Simulation summary

1. As2Pa (P4/nmm): r²SCAN+rVV10 bulk modulus 119 GPa
2. Cd4MnTe5 (I-4): r²SCAN free path beyond which half of the heat is carried at 300 K by the Boltzmann equation in r2SCAN 239.9 nm, share of the heat-carrying phonons' scattering that is by four-phonon collisions at 300 K by the Boltzmann equation in r2SCAN 25.5 %, share of the lattice thermal conductivity in r2SCAN at 300 K that is left in grains of 50 nm 28.1 %
3. Sc2Si4Ti3 (P2_1/c), (11-3) face: r²SCAN work function 3.80 eV
4. double perovskite AlNbO6Sr2: r²SCAN magnetic moment 0.00 μB per atom
5. MgHgSn2P4 (I-4): r²SCAN+rVV10 volume 24.9 Å³ per atom
6. DyPt2Si2 (I4/mmm): r²SCAN+rVV10 density 12.00 g/cm³, energy above competing phases 70 meV/atom, states at Fermi level 0.52 per eV per atom
7. Ba2Bi2CsO7 (I4mm): r²SCAN volume 17.6 Å³ per atom
8. O5Y2Zr (Pnma), temperature: 300, mass of: Zr, mass: 178.5: Boltzmann equation in the hybrid HSE06, with Zr's mass set to 178.5 share of the lattice thermal conductivity that is tunnelling between modes at 300 K by the Boltzmann equation in HSE06, with one element's mass changed 9.47 %, share of the heat-carrying phonons' scattering that is by four-phonon collisions at 300 K by the Boltzmann equation in HSE06, with one element's mass changed 3.9 %, free path beyond which half of the heat is carried at 300 K by the Boltzmann equation in HSE06, with one element's mass changed 36.6 nm, lattice thermal conductivity along a at 300 K by the Boltzmann equation in HSE06, with one element's mass changed 5.76 W/(m K), lattice thermal conductivity along b at 300 K by the Boltzmann equation in HSE06, with one element's mass changed 7.59 W/(m K), lattice thermal conductivity along c at 300 K by the Boltzmann equation in HSE06, with one element's mass changed 6.75 W/(m K)